First-principles data

Heusler Co2MnGa (Fm-3m), (110) surface, 6.1 Å film by DFT (PBE) → net magnetic moment 1.22 μB/atom
Li2AgCd, slab model of the (110) surface, about 9 Å thick, with Cu for the outermost Ag by vdW-DF-C09 → work function 3.28 eV
LaYTa2O8 (C2), neutral Y-on-Ta antisite (Y_Ta) (site 1 of 2), 24-atom cell by DFT (r2SCAN) → net spin moment of the cell 2 μB, largest spin moment on one atom 0.641 μB
Si7C (P-43m), P substituting for Si (next to 1 C), 1 in 28 by PBE+D3(BJ) → density of states within about 0.4 eV of the Fermi level 0.125 states/eV per atom